Calculated properties

Compound  Case  Functional  Result
gaseous GeCl2(NH3)  -  PBE0-D3(BJ)  dipole moment of the molecule, μ 5.50 D; HOMO level -7.18 eV; calculated energy difference between the LUMO and the HOMO 6.04 eV; zero-point vibrational energy 107.6 kJ mol⁻¹; S°(298 K) 355 J/(mol K); harmonic frequency of the strongest IR band 1206 cm-1
an isolated pair of neutral Zn and Y atoms  lowest electronic state found, positive if the Y end is positive  scalar-relativistic r2SCAN  dipole moment at a separation of 1.2 Å 5.57 D; dipole moment at a separation of 1.3 Å 4.76 D; dipole moment at a separation of 1.4 Å 3.95 D; dipole moment at a separation of 1.5 Å 3.20 D; dipole moment at a separation of 1.6 Å 2.34 D; dipole moment at a separation of 1.8 Å 2.12 D
gaseous [Ba(OtBu)2]2  -  PBE0-D3(BJ)  dipole moment of the molecule, μ 8.29 D; HOMO level -5.69 eV; calculated energy difference between the LUMO and the HOMO 4.63 eV; zero-point vibrational energy 1304.9 kJ mol⁻¹; S°(298 K) 858 J/(mol K); harmonic frequency of the strongest IR band 3115 cm-1
gaseous LaCp3  name: tris(cyclopentadienyl)lanthanum  ωB97M-V without VV10//ωB97X-D3(BJ)  permanent dipole moment (PDM) 0.00 D
gaseous c-C4F8  name: octafluorocyclobutane  ωB97M-V without VV10//ωB97X-D3(BJ)  permanent dipole moment (PDM) 0.00 D; electronic contribution to the mean static polarizability 7.91 Å3
gaseous MoF5(NHMe)  -  PBE0-D3(BJ)  dipole moment of the molecule, μ 5.08 D; HOMO level -8.88 eV; calculated energy difference between the LUMO and the HOMO 4.47 eV; zero-point vibrational energy 175.4 kJ mol⁻¹; S°(298 K) 412 J/(mol K); harmonic frequency of the strongest IR band 707 cm-1
gaseous Zr(SiCl3)Cl3  -  PBE0-D3(BJ)  dipole moment of the molecule, μ 2.17 D; HOMO level -7.99 eV; calculated energy difference between the LUMO and the HOMO 4.69 eV; zero-point vibrational energy 25.0 kJ mol⁻¹; S°(298 K) 486 J/(mol K); harmonic frequency of the strongest IR band 563 cm-1
gaseous Ta(SH)5  name: pentakis(sulfanyl)tantalum  ωB97M-V without VV10//ωB97X-D3(BJ)  permanent dipole moment (PDM) 1.93 D
Mo + Rh system (two neutral atoms in free space)  lowest state found, positive when the dipole vector (− to +) points toward Rh  scalar-relativistic r2SCAN  dipole moment at a separation of 0.7 Å -1.96 D; dipole moment at a separation of 0.8 Å -2.55 D; dipole moment at a separation of 0.9 Å -2.68 D; dipole moment at a separation of 1 Å -2.74 D; dipole moment at a separation of 1.1 Å -0.81 D; dipole moment at a separation of 1.2 Å -1.02 D
gaseous SbMe2Ph  -  PBE0-D3(BJ)  dipole moment of the molecule, μ 0.70 D; HOMO level -6.56 eV; calculated energy difference between the LUMO and the HOMO 5.92 eV; zero-point vibrational energy 428.0 kJ mol⁻¹; S°(298 K) 431 J/(mol K); harmonic frequency of the strongest IR band 746 cm-1
an isolated pair of neutral Tc and Pd atoms  lowest electronic state found, positive if the Pd end is positive  scalar-relativistic r2SCAN  dipole moment at a separation of 1.3 Å -0.05 D; dipole moment at a separation of 1.4 Å -0.06 D; dipole moment at a separation of 1.5 Å -0.10 D; dipole moment at a separation of 1.6 Å -1.49 D; dipole moment at a separation of 1.8 Å -1.10 D; dipole moment at a separation of 2 Å -0.99 D
an isolated pair of neutral La and Pt atoms  lowest electronic state found, positive if the Pt end is positive  scalar-relativistic r2SCAN  dipole moment at a separation of 0.4 Å -3.68 D; dipole moment at a separation of 0.45 Å -3.15 D; dipole moment at a separation of 0.5 Å -1.19 D; dipole moment at a separation of 0.6 Å -3.12 D; dipole moment at a separation of 0.7 Å -2.35 D; dipole moment at a separation of 0.8 Å 3.44 D
Si + Xe system (two neutral atoms in free space)  lowest state found, positive when the dipole vector (− to +) points toward Xe  scalar-relativistic r2SCAN  dipole moment at a separation of 0.25 Å 1.35 D; dipole moment at a separation of 0.3 Å 1.43 D; dipole moment at a separation of 0.35 Å -4.11 D; dipole moment at a separation of 0.4 Å -2.70 D; dipole moment at a separation of 0.45 Å -1.84 D; dipole moment at a separation of 0.5 Å -2.39 D
gaseous TiOCl2  name: dichlorooxotitanium  ωB97M-V without VV10//ωB97X-D3(BJ)  permanent dipole moment (PDM) 0.58 D
gaseous Pd(PMe3)  name: (trimethylphosphine)palladium  ωB97M-V without VV10//ωB97X-D3(BJ)  permanent dipole moment (PDM) 0.92 D
gaseous W(PF3)3  -  PBE0-D3(BJ)  dipole moment of the molecule, μ 5.92 D; HOMO level -7.06 eV; calculated energy difference between the LUMO and the HOMO 3.88 eV; zero-point vibrational energy 86.0 kJ mol⁻¹; S°(298 K) 508 J/(mol K); harmonic frequency of the strongest IR band 851 cm-1